Computed values

Compound; Case; Theory; Remark; Result
a free-standing (101) film of 6 cation layers cut from rutile (P42/mnm) TiO2; 2×1 cell, with 5 HF taken up on each face per 50 Å² cell; PBEsol on r²SCAN+rVV10 geometries; "not checked against measurements; these methods wrongly put other TiO2 phases below rutile"; energy relative to bulk rutile (P42/mnm) and isolated HF at 0 K -284.3 meV per cation
Si(NHSiH₃)₂F-NHSiH₃ + H₃O⁺ acid hydrolysis reaction in water (Si–N cleavage, silicon nitride cluster model); 3 extra explicit H2O, [etchant] = 1 M, associative pathway; DLPNO-CCSD(T)/CBS//B3LYP-D4 plus ωB97M-V/SMD solvation; this method missed its lab check; "ΔG(separated reactants → reactant complex) at 25 °C 37.5 kJ mol⁻¹; Gibbs free energy change at 25 °C from the separated reactants to transition state 1 (Si-O bond-forming step) 46.7 kJ mol⁻¹; ΔG(INT1, adduct) at 25 °C relative to separated reactants 26.4 kJ mol⁻¹; Gibbs free energy change from the isolated reactants to the second transition state (hydrogen transfer) at 25 °C 47.8 kJ mol⁻¹; free energy of intermediate 2 (an adduct) with respect to the isolated reactants at 25 °C 27.8 kJ mol⁻¹; relative Gibbs energy of the third transition state (hydrogen transfer, 25 °C, separated reactants = 0) 41.1 kJ mol⁻¹"
BH* → B* + H* on W(110); -; harmonic transition-state theory on optB88-vdW//rev-vdW-DF2; the same calculation in rev-vdW-DF2 missed its lab check on barriers; "log10(k_1/s⁻¹), forward step, T = 200 °C 6.7; log10(k_1/s⁻¹), forward step, T = 300 °C 7.7; log10(k_1/s⁻¹), forward step, T = 400 °C 8.4; log10 of the reverse rate constant in s⁻¹ at 300 °C, per site at unit coverages 8.5"
the aqueous equilibrium [Sn(OH)4(H2O)2] + C3H4O4 ⇌ [Sn(C3H2O4)(OH)2(H2O)2] + 2 H2O; ligand, in any protonation state: malonate; PBE0-D3(BJ)/SMD//B3LYP-D4 with no outer waters; not checked against measurements, and ωB97M-V/SMD's mean absolute error on binding constants is 8.1 log units; base-10 logarithm of the equilibrium constant at 25 °C 6.5
reaction TiCl4* + SiI3* → TiCl3* + SiClI3* on Si-terminated C49-TiSi2(021) (axes a < c < b); -; r²SCAN+rVV10//rev-vdW-DF2; "the same calculation in rev-vdW-DF2 missed its lab check; the surface itself rearranges; an adsorbate has partly split; close to its periodic image, so may depend on the cell's size; DFT didn't follow the whole path"; barrier height from the separately adsorbed reactants 0.10 eV
SiO2 on Si0.75Ge0.25(001) strained to Si; Si dangling bond (backed by two Si and one Ge, a centre of the Pb family) near the interface, 0.9 Å into the Si0.75Ge0.25 from interface 1, total charge 0, reaction: Si-H + H2O → Si-OH + H2; RPBE; "one path at one site in one model; an end point may not be fully relaxed; the reactants have a lower arrangement; not checked against measurements"; "barrier for the forward reaction 1.26 eV; ΔE_rxn -0.47 eV"
antipolar Pbca ZrO₂ (010) slab in vacuum (6 cation layers); indexed with a = 10.1 Å, b = 5.3 Å, c = 5.1 Å, clean slab biaxially strained by -1.5%; PBEsol on r²SCAN+rVV10 geometries; not checked against measurements; "surface energy σ (mean of both faces, relative to the equally strained crystal) 1.69 J m-2; formation energy from unstrained monoclinic (P21/c) bulk 489.2 meV per cation; bulk energy difference ΔE (equally strained parent crystal minus unstrained monoclinic P21/c) 52.9 meV per cation; absolute electrostatic potential energy difference between the vacuum regions on either side of the slab 0.00 eV"
a free-standing (11-20) film of 3 cation layers cut from α (corundum, R-3c) Al2O3; indexed on a 4.8 × 4.8 × 13.0 Å cell, bare; r²SCAN+rVV10; "not checked against measurements; it may have no barrier to the lower form; only metastable"; "surface energy σ (mean of both faces) 2.49 J m-2; energy relative to the bulk α (corundum, R-3c) phase 921.3 meV per cation; relative energy (vs. this slab's lowest-energy structure found) 47 meV per cation; absolute electrostatic potential energy difference between the vacuum regions on either side of the slab 0.00 eV"
the gas-phase dissociative electron attachment e⁻ + CCl → C + Cl⁻; -; ωB97M-V//ωB97X-D3(BJ); not checked against measurements; thermodynamic threshold energy at 0 K 0.60 eV
cleavage of the In–As bond by HCl in water for the InCl₂(H₂O)-AsH₂ cluster model of InAs; explicit solvation by 3 extra waters, 1 molar etchant in preassociated form, bond from metal to entering group formed first; LC-ωPBE-D3(BJ)/SMD//B3LYP-D4; "this method missed its lab check; includes the metal's uptake of water; the metal may hold too few waters"; "ΔG(separated reactants → reactant complex) at 25 °C 11.7 kJ mol⁻¹; Gibbs free energy change at 25 °C from the separated reactants to transition state 1 (In-Cl bond-forming step) 27.7 kJ mol⁻¹; relative Gibbs energy of intermediate 1 (bond intact, new group other than H2O on the metal center, 25 °C, separated reactants = 0) -18.8 kJ mol⁻¹; Gibbs free energy change from the isolated reactants to the second transition state (hydrogen transfer) at 25 °C 18.6 kJ mol⁻¹; G_rel of intermediate 2 after coordination of a new non-water ligand to the metal and before bond cleavage (25 °C, reference: separated reactants) -25.6 kJ mol⁻¹; ΔG of the product complex vs. separated reactants (25 °C) -8.9 kJ mol⁻¹"
V_O near the SiO₂/Si(001) interface, model 2; 1.4 Å into the amorphous SiO2 from interface 1, total charge 0, reaction: Si-Si + H2O → Si-OH + H-Si; HISS + transition-state theory with a kT/h prefactor; "one path at one site in one model; not checked against measurements"; "common logarithm of the zero-point-corrected back-reaction rate in s⁻¹ at 125 °C -18.6; common logarithm of the zero-point-corrected back-reaction rate in s⁻¹ at 400 °C -5.5"
MeCp adsorbed on Ru(0001); -; r²SCAN+rVV10//rev-vdW-DF2; the same calculation in rev-vdW-DF2 missed its lab check; formation energy relative to CH₄(g) and H₂(g) 4.53 eV
amorphous multicomponent oxide with In, Ga and Zn cations in a mole ratio of 2:1:1; O atom (bonded to 3 In at 2.06 to 2.15 Å), pristine structure from quench run 4; r²SCAN with semicore states; "such values missed their lab check; a learned potential made the glass"; ¹⁷O NMR quadrupolar coupling parameter C_Q 5.47 MHz
InGaZnO4 (R3m) with Ti on 11.1% of the Ga sites (1.4×10²¹ cm⁻³); crystal with Ga and Zn in separate layers, periodic array of neutral dopants, at the undoped r2SCAN lattice, no spin-orbit coupling; r²SCAN; not checked against measurements; "average energy above the valence band maximum of the Ti d level in the conduction band 3.65 eV; conduction-band Ti d-level bottom (VBM set to zero) 3.38 eV; upper limit of the conduction-band Ti d level above the valence band maximum (VBM) 4.06 eV; degree of filling of the Ti d-derived band lying in the conduction band 0.0 %; proportion of the titanium d level in the conduction band residing on titanium 73 %"
clean germanium (001) surface with a 2×1 reconstruction; "reaction GeH4(g) → GeH3* + H* (dissociative adsorption; GeH3 goes to the Sn atom and H to the Ge atom) at the two atoms of one dimer (bare Ge and bare Sn), cell cross-section 2.56 nm² parallel to the surface"; HSE06-D3(BJ)//r²SCAN+rVV10; not checked against measurements; "E_ads before reaction (negative = bound) -0.51 eV; E(product, best site found) − E(separated reactants) -1.47 eV"
reaction CuCl* → Cu* + Cl* on Al-terminated θ-CuAl2(001) precovered with 2.7 Al per nm²; 1.46 nm² of surface per periodic cell; rev-vdW-DF2; "this method missed its lab check on clean surfaces' barriers; the saddle has no imaginary mode on a rigid slab"; "E_TS − E(separately adsorbed products) 0.40 eV; E_a,app (from the gas-phase reactant) -3.80 eV"